V₃GaO₉ in C2/c, #15 by G0W0 with spin-orbit coupling -> calculated bandgap energy 4.55 eV
MoTe₅O₁₈ in P2₁, #4 by HSE06 -> calculated bandgap energy 3.02 eV
Ag₆Ca₃As₄S₁₂ in R3, #146 by HSE06 -> calculated bandgap energy 3.14 eV
RbNa2PO4 in I-42m by HSE06 -> calculated bandgap energy 6.02 eV
ZnSrPF in P4/nmm, #129 by HSE06 -> calculated bandgap energy 1.71 eV
CdAsSe₂Br in C2/m, #12 by HSE06 -> calculated bandgap energy 1.47 eV
BaSr3In2O6Cl2 in P-421m by HSE06 -> calculated bandgap energy 3.68 eV
spinel cadmium aluminate in Fd3̄m, #227 by r²SCAN -> calculated bandgap energy 3.42 eV
aluminum fluoride (AlF₃) in Cmcm, #63 by r²SCAN -> calculated bandgap energy 8.91 eV; vs observed: AlF3 (R-3c): band gap = 11.0 eV (approximate value)
AlBiTeO₆ in P312, #149 by r²SCAN -> calculated bandgap energy 3.11 eV
hexagonal perovskite Ru₂LaBa₃O₉ by HSE06 -> calculated bandgap energy 1.66 eV
orthorhombic zinc tin nitride in Pna2₁, #33 by HSE06 -> calculated bandgap energy 1.34 eV
Al2AsP in P-4m2 by HSE06 -> calculated bandgap energy 1.91 eV
Mo₃Mn₂O₈ in P6₃mc, #186 by HSE06 -> calculated bandgap energy 2.63 eV
Ti₆Li₁₁O₁₈ in P2₁/m, #11 by r²SCAN+U -> calculated bandgap energy 0.00 eV
Au₂Mn₃MgTe₁₂ in Pm, #6 by r²SCAN -> calculated bandgap energy 0.00 eV